Calculated properties

According to r2SCAN, In1 S6 Y3 (space group Pnnm) (T = 300 K) has a grain-interior phonon thermal conductivity parallel to a at 100 nm grain size of 0.91 W m⁻¹ K⁻¹, a lattice thermal conductivity κL of an individual 100 nm crystallite along the b axis of 0.96 W m⁻¹ K⁻¹ and a lattice thermal conductivity κL of an individual 100 nm crystallite along the c axis of 2.3 W m⁻¹ K⁻¹. According to r²SCAN+rVV10, Ba2 Cr1 S3 (space group Pnma) (T = 300 K) has a grain-interior phonon thermal conductivity parallel to a at 100 nm grain size of 1.1 W m⁻¹ K⁻¹, a lattice thermal conductivity κL of an individual 100 nm crystallite along the b axis of 2.1 W m⁻¹ K⁻¹ and a lattice thermal conductivity κL of an individual 100 nm crystallite along the c axis of 0.92 W m⁻¹ K⁻¹. According to r²SCAN+U, Ba1 Cu1 Fe1 O5 Y1 (space group P4mm) (T = 300 K) has a grain-interior phonon thermal conductivity parallel to a at 100 nm grain size of 4.6 W m⁻¹ K⁻¹, a lattice thermal conductivity κL of an individual 100 nm crystallite along the b axis of 4.6 W m⁻¹ K⁻¹ and a lattice thermal conductivity κL of an individual 100 nm crystallite along the c axis of 1.5 W m⁻¹ K⁻¹. According to r2SCAN, YWN3 (space group Cmcm) (at 300 K) has a grain-interior phonon thermal conductivity parallel to a at 100 nm grain size of 15 W m⁻¹ K⁻¹, a lattice thermal conductivity κL of an individual 100 nm crystallite along the b axis of 3.7 W m⁻¹ K⁻¹ and a lattice thermal conductivity κL of an individual 100 nm crystallite along the c axis of 8.1 W m⁻¹ K⁻¹. According to r²SCAN+rVV10, S8 Sb3 Ta1 (space group R-3m) (T = 300 K) (remark: metallic, and in good metals electrons carry most of the heat; the lattice part leaves out scattering by electrons, so may be too high) has a grain-interior phonon thermal conductivity parallel to a at 100 nm grain size of 3.3 W m⁻¹ K⁻¹, a lattice thermal conductivity κL of an individual 100 nm crystallite along the b axis of 3.3 W m⁻¹ K⁻¹ and a lattice thermal conductivity κL of an individual 100 nm crystallite along the c axis of 0.58 W m⁻¹ K⁻¹. According to r²SCAN+rVV10, Bi1 Sb1 Te3 (space group P21/m) (T = 300 K) has a grain-interior phonon thermal conductivity parallel to a at 100 nm grain size of 0.44 W m⁻¹ K⁻¹, a lattice thermal conductivity κL of an individual 100 nm crystallite along the b axis of 0.84 W m⁻¹ K⁻¹ and a lattice thermal conductivity κL of an individual 100 nm crystallite along the c axis of 0.46 W m⁻¹ K⁻¹. At the r2SCAN level, B2 Hf1 O5 (space group P21/c) (T = 600 K) shows a grain-interior phonon thermal conductivity parallel to a at 100 nm grain size of 4.0 W m⁻¹ K⁻¹, a lattice thermal conductivity κL of an individual 100 nm crystallite along the b axis of 4.6 W m⁻¹ K⁻¹ and a lattice thermal conductivity κL of an individual 100 nm crystallite along the c axis of 4.8 W m⁻¹ K⁻¹. At the r²SCAN+rVV10 level, AlCl3 (space group C2/m) (at 600 K) shows a grain-interior phonon thermal conductivity parallel to a at 100 nm grain size of 3.9 W m⁻¹ K⁻¹, a lattice thermal conductivity κL of an individual 100 nm crystallite along the b axis of 3.9 W m⁻¹ K⁻¹ and a lattice thermal conductivity κL of an individual 100 nm crystallite along the c axis of 0.89 W m⁻¹ K⁻¹. At the r2SCAN level, N4 Na2 Np1 Pu1 (space group P2/m) (T = 600 K) shows a grain-interior phonon thermal conductivity parallel to a at 100 nm grain size of 1.4 W m⁻¹ K⁻¹, a lattice thermal conductivity κL of an individual 100 nm crystallite along the b axis of 3.5 W m⁻¹ K⁻¹ and a lattice thermal conductivity κL of an individual 100 nm crystallite along the c axis of 3.0 W m⁻¹ K⁻¹. According to r2SCAN, Mg2 P3 Sr2 (space group C2/m) (T = 300 K) has a grain-interior phonon thermal conductivity parallel to a at 100 nm grain size of 1.8 W m⁻¹ K⁻¹, a lattice thermal conductivity κL of an individual 100 nm crystallite along the b axis of 3.1 W m⁻¹ K⁻¹ and a lattice thermal conductivity κL of an individual 100 nm crystallite along the c axis of 1.9 W m⁻¹ K⁻¹. According to r2SCAN, Ca1 F4 Pd1 (space group I4/mcm) (T = 600 K) has a grain-interior phonon thermal conductivity parallel to a at 100 nm grain size of 2.4 W m⁻¹ K⁻¹, a lattice thermal conductivity κL of an individual 100 nm crystallite along the b axis of 2.4 W m⁻¹ K⁻¹ and a lattice thermal conductivity κL of an individual 100 nm crystallite along the c axis of 3.0 W m⁻¹ K⁻¹. According to r2SCAN, Bi2 Mg1 Pt2 Zr1 (space group I-42d) (T = 600 K) (remark: metallic, and in good metals electrons carry most of the heat; the lattice part leaves out scattering by electrons, so may be too high) has a grain-interior phonon thermal conductivity parallel to a at 100 nm grain size of 1.7 W m⁻¹ K⁻¹, a lattice thermal conductivity κL of an individual 100 nm crystallite along the b axis of 1.7 W m⁻¹ K⁻¹ and a lattice thermal conductivity κL of an individual 100 nm crystallite along the c axis of 1.5 W m⁻¹ K⁻¹. According to r²SCAN+rVV10, ilmenite-type TlSbO3 (space group R-3) (at 300 K) has a grain-interior phonon thermal conductivity parallel to a at 100 nm grain size of 4.0 W m⁻¹ K⁻¹, a lattice thermal conductivity κL of an individual 100 nm crystallite along the b axis of 4.0 W m⁻¹ K⁻¹ and a lattice thermal conductivity κL of an individual 100 nm crystallite along the c axis of 0.61 W m⁻¹ K⁻¹. At the r2SCAN level, lanthanum calcium borate (CaLa2B10O19) (space group C2) (T = 600 K) shows a grain-interior phonon thermal conductivity parallel to a at 100 nm grain size of 2.8 W m⁻¹ K⁻¹, a lattice thermal conductivity κL of an individual 100 nm crystallite along the b axis of 2.5 W m⁻¹ K⁻¹ and a lattice thermal conductivity κL of an individual 100 nm crystallite along the c axis of 1.8 W m⁻¹ K⁻¹. According to r2SCAN, As1 Ru1 Te1 (space group P21/c) (T = 300 K) has a grain-interior phonon thermal conductivity parallel to a at 100 nm grain size of 9.6 W m⁻¹ K⁻¹, a lattice thermal conductivity κL of an individual 100 nm crystallite along the b axis of 11 W m⁻¹ K⁻¹ and a lattice thermal conductivity κL of an individual 100 nm crystallite along the c axis of 11 W m⁻¹ K⁻¹. According to r2SCAN, YCu2O4 (space group C2/c) (at 600 K) has a grain-interior phonon thermal conductivity parallel to a at 100 nm grain size of 5.9 W m⁻¹ K⁻¹, a lattice thermal conductivity κL of an individual 100 nm crystallite along the b axis of 6.6 W m⁻¹ K⁻¹ and a lattice thermal conductivity κL of an individual 100 nm crystallite along the c axis of 5.9 W m⁻¹ K⁻¹.